Compound & Case & Theory & Remark & Result \\
\hline
gas-phase oxidative addition Ir(C2H4)Cp + HBr → IrH(C2H4)CpBr & - & CCSD(T)//ωB97X-D3(BJ) & the same calculation in ωB97M-V missed its lab check on transition metals' reaction enthalpies & reaction enthalpy at 298 K -215.5 kJ/mol \\
the reaction CH3OH* → CH3* + OH* on Ru(0001) precovered with 1.3 (Cp) per nm² & 1.59 nm² cell & r²SCAN+rVV10//rev-vdW-DF2 & the same calculation in rev-vdW-DF2 missed its lab check on clean surfaces' barriers; a structure isn't fully relaxed; a lower path, on which other bonds change too, may exist & activation barrier from the adsorbed reactant 1.42 eV; reverse activation barrier from the separately adsorbed products 2.51 eV; energy of the transition state relative to the gas-phase reactant 0.59 eV \\
WOF$_{4}$_ads + Si(CH$_{3}$)$_{3}$_ads → WOF$_{3}$_ads + SiF(CH$_{3}$)$_{3}$_ads over W(110) & - & RPBE//rev-vdW-DF2 & the path may rise further; a lower minimum lies just before the saddle; only an estimate, as no saddle converged; further bonds break past the saddle & activation barrier from the separately adsorbed reactants 1.44 eV \\
wurtzite GaN & (Zn$_\text{Ga}$ + Fe$_\text{Ga}$) complex, charge -1, spin 5/2, about Cs symmetry, nucleus: Ga with 4 N at 1.94 to 1.95 Å, 3.19 Å from the atom with the most spin, mean of 2 alike, the lower in isotropic coupling's size of 2 such & DD-PBE0 on HSE06 geometries & the isotropic part lacks core polarization & isotropic ⁶⁹Ga hyperfine coupling a 6.66 MHz; axial ⁶⁹Ga hyperfine coupling b (A∥ = a + 2b) 0.89 MHz \\
amorphous In-Ga-Zn oxide (In:Ga:Zn = 2:2:1) & O atom (of a hydroxyl; neighbours In at 2.16 Å (which has 5 O), In at 2.24 Å (6 O), In at 2.30 Å (6 O); H at 1.020 Å; 1.02 Å from the defect) at interstitial H (charge +1; as a hydroxyl; nearest metals In at 2.3 Å, In at 2.6 Å, In at 2.7 Å, In at 2.7 Å and Ga at 3.0 Å), 1 eV broadening, energy scale calibrated to ZnO's measured peak & r²SCAN with half a core hole & such values missed their lab check; a learned potential made the glass; includes a lasting rearrangement of the glass & onset of the O K-edge absorption (where the cross-section reaches 0.25 Mb) 533.03 eV; centroid of the O K-edge absorption (over 528 to 548 eV) 539.92 eV; peak energy of the O K-edge absorption (1st of 3 peaks) 534.8 eV; peak energy of the O K-edge absorption (2nd of 3 peaks) 541.2 eV; peak energy of the O K-edge absorption (3rd of 3 peaks) 544.9 eV \\
shorted parallel-plate capacitor made of (0001)-oriented WZ Al$_{0.86}$Sc$_{0.14}$N and (111)-oriented, nitrogen-terminated TaN electrodes & 8 cation planes thick, ordered alloy with zigzag chains of the rarer cation, rock-salt TaN strained to fit the film, abrupt single-domain model, at the interface that the polarization points toward & r²SCAN+rVV10 & not checked against measurements; an electrode reconstructed & distance from the film's outermost cations to the electrode's first plane 1.89 Å; buckling of the electrode's first plane 0.29 Å; Bader charge of the nearer half of the electrode -5.08 e/nm²; mean Bader charge of the film's outermost N -2.30 e; greatest height of the film's N beyond its outermost cations -0.47 Å \\
gaseous SnCl3(NEt2) & name: trichloro(diethylamido)tin & binary-encounter-Bethe (BEB) theory on G0W0 levels//ωB97X-D3(BJ) & not checked against measurements & electron energy at the peak of the ionization cross section 70 eV \\
gaseous GaMe3(PH3) & name: trimethyl(phosphine)gallium & binary-encounter-Bethe (BEB) theory on G0W0 levels//ωB97X-D3(BJ) & not checked against measurements & total electron-impact ionization cross section at 70 eV 18.6 Å²; total electron-impact ionization cross section at 100 eV 17.8 Å²; total electron-impact ionization cross section at 200 eV 14.0 Å²; total electron-impact ionization cross section at 500 eV 8.26 Å²; total electron-impact ionization cross section at 1000 eV 5.07 Å² \\